Calculated properties

Pd3Ga [Cmcm, no. 63] by r²SCAN -> Fermi-level density of states 0.41 per eV per atom
MgNiO2 [I41/amd] by r2SCAN+U -> avg. Bader vol. (Mg) 4.4 Å³, avg. Bader vol. (Ni) 8.5 Å³, avg. Bader vol. (O) 11.9 Å³